With r²SCAN, we obtain for Ti2AlB6 in P6/mmm a rigidity modulus of 191 GPa and an E-modulus of 451 GPa.

With r²SCAN, we obtain for monoclinic TiNb5C6 in C2/m, monoclinic a rigidity modulus of 214 GPa and an E-modulus of 519 GPa.

Calculations on cubic Rb6O2Te in Fm-3m, cubic with r²SCAN yield a rigidity modulus of 10 GPa and an E-modulus of 24 GPa.

With r²SCAN, we obtain for NaCl-type ThN a rigidity modulus of 91 GPa and an E-modulus of 236 GPa.